Computed values

gaseous TaOCl (name: chlorooxotantalum) was studied in CCSD(T)//ωB97X-D3(BJ) (remark: not checked against measurements; a ground state's spin is unsure; lacks the spin-orbit correction), where its IE_v equals 7.95 eV, its adiabatic IP equals 7.85 eV, its vertical first electron affinity equals 1.65 eV and its adiabatic electron affinity equals 1.81 eV.
Within B2GP-PLYP-D3(BJ)//ωB97X-D3(BJ), gaseous CoCl2(py) (name: dichloro(pyridine)cobalt) (remark: not checked against measurements) is found to have an IE_v of 9.26 eV, an adiabatic IP of 8.81 eV, a vertical first electron affinity of 1.61 eV, an adiabatic electron affinity of 1.68 eV and an anion VDE of 1.80 eV.
Within r²SCAN-D4//ωB97X-D3(BJ), gaseous Si(NH2)(OMe) (name: amido(methoxo)silicon) (remark: not checked against measurements) is found to have an IE_v of 8.61 eV and an adiabatic IP of 8.08 eV.
gaseous BEt (name: ethylboron) was studied in ωB97M-V//ωB97X-D3(BJ), where its IE_v equals 8.62 eV.
gaseous Pd(CO)4 (name: tetracarbonylpalladium) was studied in ωB97M-V//ωB97X-D3(BJ) (remark: not checked against measurements), where its IE_v equals 8.86 eV, its adiabatic IP equals 7.96 eV, its AEA (anion consists of loosely bound fragments) equals 0.32 eV and its vertical detachment energy of the anion (weakly bound fragments) equals 0.84 eV.
Within CCSD(T)//ωB97X-D3(BJ), gaseous SiH2(PMe3) (name: dihydrido(trimethylphosphine)silicon) (remark: not checked against measurements) is found to have an IE_v of 7.36 eV and an adiabatic IP of 6.66 eV.
Within r²SCAN-D4//ωB97X-D3(BJ), gaseous MoO2S (name: dioxosulfidomolybdenum) (remark: not checked against measurements) is found to have an IE_v of 9.75 eV, an adiabatic IP of 9.48 eV, a vertical first electron affinity of 3.06 eV, an adiabatic electron affinity of 3.29 eV and an anion VDE of 3.64 eV.
gaseous Fe(O2CH)2 (name: bis(formato)iron) was studied in ωB97M-V//ωB97X-D3(BJ) (remark: not checked against measurements), where its IE_v equals 9.47 eV, its adiabatic IP equals 9.00 eV, its adiabatic electron affinity (rearranged anion) equals 1.23 eV and its vertical photodetachment energy of the anion in its rearranged form equals 2.34 eV.
Within r²SCAN-D4//ωB97X-D3(BJ), gaseous SiBr3 (name: tribromosilyl radical) (remark: not checked against measurements) is found to have an IE_v of 8.71 eV, a vertical first electron affinity of 1.95 eV, an adiabatic electron affinity of 2.90 eV and an anion VDE of 3.58 eV.
Within ωB97M-V//ωB97X-D3(BJ), gaseous GaH3(NHMe2) (name: (dimethylamine)trihydridogallium) (remark: not checked against measurements) is found to have an IE_v of 9.85 eV and an ionization energy (adiabatic, cation in loosely held pieces) of 8.12 eV.
gaseous SbH(NHMe)2 (name: hydridobis(methylamido)antimony) was studied in B2GP-PLYP-D3(BJ)//ωB97X-D3(BJ) (remark: not checked against measurements), where its IE_v equals 8.16 eV and its adiabatic IP equals 7.70 eV.
gaseous SiMe2(NHMe) (name: dimethyl(methylamido)silicon) was studied in PBE0-D3(BJ)//ωB97X-D3(BJ) (remark: not checked against measurements), where its IE_v equals 6.62 eV, its adiabatic IP equals 5.57 eV, its vertical first electron affinity equals 0.04 eV, its adiabatic electron affinity equals 0.61 eV and its anion VDE equals 1.35 eV.
gaseous Si(NH2) (name: amidosilicon) was studied in CCSD(T)//ωB97X-D3(BJ) (remark: not checked against measurements), where its IE_v equals 6.89 eV and its adiabatic IP equals 6.83 eV.
Within PBE0-D3(BJ)//ωB97X-D3(BJ), gaseous GaMe(CF3) (name: methyl(trifluoromethyl)gallium) (remark: not checked against measurements) is found to have an IE_v of 8.13 eV, an adiabatic IP of 6.96 eV, a vertical first electron affinity of 1.24 eV, an adiabatic electron affinity of 1.74 eV and an anion VDE of 2.15 eV.
gaseous ScCl3(SMe2) (name: trichloro(dimethyl sulfide)scandium) was studied in B2GP-PLYP-D3(BJ)//ωB97X-D3(BJ) (remark: not checked against measurements), where its IE_v equals 10.70 eV, its adiabatic IP equals 9.56 eV, its vertical first electron affinity equals -0.01 eV, its adiabatic electron affinity equals 0.67 eV and its anion VDE equals 1.24 eV.
gaseous AlHFCl (name: chlorofluorohydridoaluminium) was studied in r²SCAN-D4//ωB97X-D3(BJ) (remark: this method's mean absolute error is over its lab check's limit), where its IE_v equals 11.78 eV.
gaseous InMe2(SiCl3) (name: dimethyl(trichlorosilyl)indium) was studied in r²SCAN-D4//ωB97X-D3(BJ) (remark: not checked against measurements), where its IE_v equals 8.70 eV, its adiabatic IP equals 7.90 eV, its vertical first electron affinity equals 0.74 eV, its adiabatic electron affinity equals 1.39 eV and its anion VDE equals 2.17 eV.
gaseous MeSH (name: methanethiol) was studied in CCSD(T)//ωB97X-D3(BJ), where its IE_v equals 9.48 eV and its adiabatic IP equals 9.40 eV.
Within ωB97M-V//ωB97X-D3(BJ), gaseous SeMe(vinyl) (name: methyl(vinyl)selenium) (remark: not checked against measurements) is found to have an IE_v of 8.15 eV and an adiabatic IP of 8.02 eV.
gaseous ScCl2(OEt) (name: dichloro(ethoxo)scandium) was studied in PBE0-D3(BJ)//ωB97X-D3(BJ) (remark: not checked against measurements), where its IE_v equals 10.21 eV, its adiabatic IP equals 9.65 eV, its vertical first electron affinity equals 1.00 eV, its adiabatic electron affinity equals 1.23 eV and its anion VDE equals 1.49 eV.
Within PBE0-D3(BJ)//ωB97X-D3(BJ), gaseous ZrClBr (name: bromochlorozirconium) (remark: not a one-electron transition, so may not be a spectrum's first strong band) is found to have an IE_v of 7.50 eV.
Within ωB97M-V//ωB97X-D3(BJ), gaseous SCl2 (name: sulfur dichloride) (remark: not checked against measurements) is found to have an IE_v of 9.56 eV, a vertical first electron affinity of 0.21 eV and an anion VDE of 3.79 eV.
Within r²SCAN-D4//ωB97X-D3(BJ), gaseous ZnCl(NSi2H6) (name: chloro(disilylamido)zinc) (remark: not checked against measurements) is found to have an IE_v of 9.26 eV, an adiabatic IP of 8.93 eV, an adiabatic electron affinity of 1.16 eV and an anion VDE of 2.61 eV.
Within r²SCAN-D4//ωB97X-D3(BJ), gaseous Rh(MeCp)(C4H6) (name: (butadiene)(methylcyclopentadienyl)rhodium) (remark: not checked against measurements) is found to have an IE_v of 7.02 eV and an adiabatic IP of 6.56 eV.